DFT results

triclinic UO(OH)Cl·H2O (P1, no. 1) | r2SCAN+rVV10 | ΔE_f: -1.92 eV/atom